Computed values

Formula  Case  Functional  Remark  Result
zinc-blende SiC (3C, F-43m) with 3.7% Ga substitution on the C sublattice (1.8×10²¹ dopants/cm³)  periodic array of neutral dopants, at the undoped r2SCAN lattice, no spin-orbit coupling  TASK on r2SCAN geometries  not checked against measurements; the valence band edge is ill-defined  computed mean energy of the lowest minority-spin impurity band in the gap (above the valence band edge) 0.70 eV; computed bottom of the lowest minority-spin impurity band in the gap (above the valence band edge) 0.23 eV; computed top of the lowest minority-spin impurity band in the gap (above the valence band edge) 1.81 eV; occupancy of the lowest minority-spin impurity band in the band gap 95 %; share on Ga of the lowest minority-spin impurity band in the gap 33 %; percentage of the lowest-energy minority-spin dopant-induced gap band residing on atoms next to gallium 29 %
3.0×10²¹ cm⁻³ Bi-doped SiC (polytype 4H, P63mc, C-site dopant fraction 6.25%)  periodic array of neutral dopants, site beside 4 Si (hexagonal), at the undoped r2SCAN lattice, site symmetry 3m, no spin-orbit coupling  LAK on r2SCAN geometries  not checked against measurements; another form is close in energy, and other methods may prefer it; the valence band edge is ill-defined  computed mean energy of the lowest minority-spin impurity band in the gap (above the valence band edge) 0.46 eV; computed bottom of the lowest minority-spin impurity band in the gap (above the valence band edge) 0.07 eV; computed top of the lowest minority-spin impurity band in the gap (above the valence band edge) 0.95 eV; occupancy of the lowest minority-spin impurity band in the band gap 100 %; share on Bi of the lowest minority-spin impurity band in the gap 31 %; percentage of the lowest-energy minority-spin dopant-induced gap band residing on atoms next to bismuth 19 %
Si-doped GaN (P63mc, 6.25% of N sites substituted, 2.7×10²¹ cm⁻³)  periodic array of neutral dopants, at the undoped r2SCAN lattice, no spin-orbit coupling  HSE06 on r2SCAN geometries  not checked against measurements; the valence band edge is ill-defined  computed mean energy of the lowest minority-spin impurity band in the gap (above the valence band edge) 0.55 eV; computed bottom of the lowest minority-spin impurity band in the gap (above the valence band edge) 0.28 eV; computed top of the lowest minority-spin impurity band in the gap (above the valence band edge) 0.76 eV; occupancy of the lowest minority-spin impurity band in the band gap 100 %; share on Si of the lowest minority-spin impurity band in the gap 23 %; percentage of the lowest-energy minority-spin dopant-induced gap band residing on atoms next to silicon 37 %
3.0×10²¹ cm⁻³ N-doped SiC (polytype 4H, P63mc, Si-site dopant fraction 6.25%)  periodic array of neutral dopants, site beside 4 C (quasi-cubic), at the undoped r2SCAN lattice, site symmetry m, no spin-orbit coupling  r²SCAN  not checked against measurements; another form is close in energy, and other methods may prefer it; the valence band edge is ill-defined  computed mean energy of the lowest minority-spin impurity band in the gap (above the valence band edge) 0.18 eV; computed bottom of the lowest minority-spin impurity band in the gap (above the valence band edge) -0.58 eV; computed top of the lowest minority-spin impurity band in the gap (above the valence band edge) 0.73 eV; occupancy of the lowest minority-spin impurity band in the band gap 100 %; share on N of the lowest minority-spin impurity band in the gap 14 %; percentage of the lowest-energy minority-spin dopant-induced gap band residing on atoms next to nitrogen 39 %